Al8PNAs2Bi2Sb2 (space group Pm) by PET-OMAD-S (machine-learned potential) (remark: doubtful: the cell and its end members may not have kept one structure) -> energy relative to the composition-weighted average of Al4PAsBiSb and Al4NAsBiSb in their Pm forms 58.82 meV/atom